With DFT (PBEsol), we obtain for an O atom occupying a F lattice site (site 1 of 3) in CaPdF<sub>5</sub> (C2/c) (5% O) (remark: doubtful: a missing or small moment may come from starting with too little spin, or none) a total spin magnetic moment of the cell of 1 μ_B and a largest on-site spin moment of 0.405 μ_B.

With r2SCAN meta-GGA, we obtain for a neutral vacant Mg site in MgPd<sub>3</sub>O<sub>6</sub> (Cmmm) (40-atom cell) a total spin magnetic moment of the cell of 2 μ_B and a largest on-site spin moment of 0.262 μ_B.

With DFT (PBEsol), we obtain for a Tl atom occupying a Si lattice site in a sheet of ScSiSe<sub>3</sub> (1 in 8) a total spin magnetic moment of the cell of 1 μ_B and a largest on-site spin moment of 0.135 μ_B.

Calculations on Ru substituting for Rh in RhFeNi2O6 (R3) (1 in 4) with r2SCAN+rVV10 (remark: doubtful) yield a total spin magnetic moment of the cell of 27 μ_B and a largest on-site spin moment of 3.852 μ_B.

With DFT (PBEsol), we obtain for a Mo atom occupying a Zr lattice site in tetragonal zirconium oxide (1 in 8) a total spin magnetic moment of the cell of 2 μ_B and a largest on-site spin moment of 1.604 μ_B.

Calculations on a neutral vacant Se site (site 3 of 5) in Sn<sub>3</sub>GeS<sub>3</sub>Se<sub>5</sub> (P3m1) (48-atom cell) with rVV10 yield a total spin magnetic moment of the cell of 0.097 μ_B and a largest on-site spin moment of 0.014 μ_B.

Calculations on a K atom occupying a Ba lattice site in barium hexafluoroiridate(IV) (R-3m) (1 in 8) with r2SCAN meta-GGA yield a total spin magnetic moment of the cell of 9 μ_B and a largest on-site spin moment of 0.721 μ_B.

With BEEF-vdW, we obtain for the neutral La self-interstitial in CaLa<sub>2</sub>RuO<sub>6</sub> (P2<sub>1</sub>/c) (40-atom cell) a total spin magnetic moment of the cell of 5 μ_B and a largest on-site spin moment of 1.421 μ_B.

With DFT (PBEsol), we obtain for a Bi atom occupying a Ge lattice site in YAlGeO<sub>5</sub> (Pbam) (1 in 4) (remark: doubtful) a total spin magnetic moment of the cell of 0.500 μ_B and a largest on-site spin moment of 0.100 μ_B.

With AM05, we obtain for a Pb atom occupying an As lattice site in Ca<sub>2</sub>AlGeAs (P-1) (1 in 6) (remark: doubtful: the moment doesn't fit the electron count, so bands are partly filled on this k-mesh) a total spin magnetic moment of the cell of 0.656 μ_B and a largest on-site spin moment of 0.219 μ_B.

With r2SCAN+D3(BJ), we obtain for a neutral vacant H site in Ca<sub>2</sub>AsH (Cmcm) (32-atom cell) a total spin magnetic moment of the cell of 1 μ_B and a largest on-site spin moment of 0.040 μ_B.

With rVV10, we obtain for a neutral vacant S site (site 3 of 5) in Hf<sub>3</sub>ZrS<sub>5</sub>Te<sub>3</sub> (Pm) (24-atom cell) (remark: doubtful: the moment doesn't fit the electron count, so bands are partly filled on this k-mesh) a total spin magnetic moment of the cell of 1.194 μ_B and a largest on-site spin moment of 0.135 μ_B.

Calculations on a neutral O vacancy in Ba2LaFeO6 (Fm-3m) (30-atom cell) with r2SCAN meta-GGA (remark: not the ground state) yield a total spin magnetic moment of the cell of 9 μ_B and a largest on-site spin moment of 3.114 μ_B.

With r2SCAN meta-GGA, we obtain for neutral Ga on the P site (next to 2 Ga and 2 In) in In<sub>6</sub>Ga<sub>2</sub>P<sub>3</sub>As<sub>5</sub> (P1) (32-atom cell) (remark: doubtful: the moment doesn't fit the electron count, so bands are partly filled on this k-mesh) a total spin magnetic moment of the cell of 0.560 μ_B and a largest on-site spin moment of 0.075 μ_B.

Calculations on a Si atom occupying a Pt lattice site in Cu3Au-type MnPt<sub>3</sub> (1 in 24) with HSE06 hybrid DFT (remark: doubtful: the cells may be in different spin or electronic states, so their differences needn't come from the stated change) yield a total spin magnetic moment of the cell of 37.97 μ_B.

With r2SCAN meta-GGA, we obtain for a Nb atom occupying a Sn lattice site in thoreaulite (Ta<sub>2</sub>SnO<sub>6</sub>) (1 in 4) a total spin magnetic moment of the cell of 3 μ_B and a largest on-site spin moment of 1.240 μ_B.

With r2SCAN+rVV10, we obtain for a Se atom occupying a N lattice site in AgNCO (P2<sub>1</sub>/m) (1 in 12) a total spin magnetic moment of the cell of 1 μ_B and a largest on-site spin moment of 0.193 μ_B.

With DFT-LDA, we obtain for a neutral Ga-on-P antisite (site 2 of 2) in GaAl6P4As3 (Imm2) (28-atom cell) (remark: doubtful) a total spin magnetic moment of the cell of 0.164 μ_B and a largest on-site spin moment of 0.052 μ_B.

Calculations on Sb substituting for Ge (site 1 of 2) in ZrTiGe2O8 (Cmm2) (1 in 4) with DFT-LDA (remark: doubtful) yield a total spin magnetic moment of the cell of 0.349 μ_B and a largest on-site spin moment of 0.150 μ_B.

With TM, we obtain for a neutral vacant Zn site (site 2 of 5) in Cd<sub>2</sub>Zn<sub>5</sub>S<sub>6</sub>Se (R3m) (42-atom cell) (remark: doubtful: the moment doesn't fit the electron count, so bands are partly filled on this k-mesh) a total spin magnetic moment of the cell of 1.205 μ_B and a largest on-site spin moment of 0.195 μ_B.

Calculations on the neutral N self-interstitial in GeSi<sub>5</sub>N<sub>8</sub> (I-4) (28-atom cell) with r2SCAN meta-GGA yield a total spin magnetic moment of the cell of 1 μ_B and a largest on-site spin moment of 0.385 μ_B.

Calculations on Na substituting for Sr (9-fold site) in Sr2BN2F (Pnma) (1 in 16) with DD-RSH-CAM (remark: doubtful: the moment doesn't fit the electron count, so bands are partly filled on this k-mesh) yield a total spin magnetic moment of the cell of 0.505 μ_B and a largest on-site spin moment of 0.086 μ_B.

Calculations on F substituting for O (site 4 of 5) in Li2UMo2O10 (P-1) (10% F) with PBEsol+U yield a total spin magnetic moment of the cell of 1 μ_B and a largest on-site spin moment of 0.707 μ_B.

With PBEsol+SOC, we obtain for V substituting for Si in 3C-SiC (F-43m) (1 in 27) a total spin magnetic moment of the cell of 0.927 μ_B, a largest on-site spin moment of 0.801 μ_B and a largest absolute orbital contribution to an atom's magnetic moment of 0.020 μ_B.

With DFT (PBEsol), we obtain for a Co atom occupying a Cu lattice site in Cu<sub>2</sub>CdSnTe<sub>4</sub> (I-42m) (1 in 8) (remark: doubtful: the moment doesn't fit the electron count, so bands are partly filled on this k-mesh) a total spin magnetic moment of the cell of 2.132 μ_B and a largest on-site spin moment of 1.600 μ_B.

With r2SCAN+D3(BJ)-ATM, we obtain for an In atom occupying a vanadium lattice site in α-TeVO<sub>4</sub> (P2<sub>1</sub>/c) (1 in 8) a total spin magnetic moment of the cell of 6 μ_B and a largest on-site spin moment of 0.806 μ_B.

Calculations on a neutral vacant Na site (3-fold site) in Na<sub>3</sub>MgHP<sub>2</sub>O<sub>8</sub> (P-1) (45-atom cell) with DFT (PBEsol) (remark: doubtful: the moment doesn't fit the electron count, so bands are partly filled on this k-mesh) yield a total spin magnetic moment of the cell of 0.876 μ_B and a largest on-site spin moment of 0.074 μ_B.

Calculations on the neutral Li interstitial in RbMnI<sub>3</sub> (P-1) (30-atom cell) with r2SCAN meta-GGA yield a total spin magnetic moment of the cell of 1 μ_B and a largest on-site spin moment of 4.229 μ_B.

With SCAN+rVV10, we obtain for W substituting for Y (6-fold site) in Y2VO5 (C2/c) (1 in 8) a total spin magnetic moment of the cell of 7 μ_B and a largest on-site spin moment of 1.519 μ_B.

With DFT (PBEsol), we obtain for an Ir atom occupying a Zr lattice site in cubic perovskite BZO (1 in 8) a total spin magnetic moment of the cell of 1 μ_B and a largest on-site spin moment of 0.503 μ_B.

Calculations on a Mn atom occupying a Ti lattice site (6-fold site) in Ti<sub>3</sub>Ni<sub>4</sub>Si<sub>4</sub> (C2/m) (1 in 9) with r2SCAN+rVV10 (remark: doubtful: the moment doesn't fit the electron count, so bands are partly filled on this k-mesh) yield a total spin magnetic moment of the cell of 3.344 μ_B and a largest on-site spin moment of 3.679 μ_B.

Calculations on a Cs atom occupying a Ba lattice site in barium titanium oxide (P2<sub>1</sub>/m) (1 in 6) with BEEF-vdW yield a total spin magnetic moment of the cell of 1.002 μ_B and a largest on-site spin moment of 0.468 μ_B.